Calculated properties

C_i near the SiO2/4H-SiC(1-100) interface, 1.1 Å into the amorphous SiO2 from interface 1, bonded to 1 C + 1 O at charge +2, bonded to 1 O + 2 Si at charge -2 by HSE (remark: one site in one model; this method missed its lab check) -> C-13 A_iso for the atom with the most unpaired spin in the +1 charge state 99.7 MHz